{"formula": "AuAsO4", "sg": "C2/c", "xc": "r2SCAN+D3(BJ)-ATM", "formation energy [eV/atom]": -0.8}
{"formula": "Cu2InGaO4", "sg": "Pmma", "xc": "r²SCAN", "formation energy [eV/atom]": -1.4}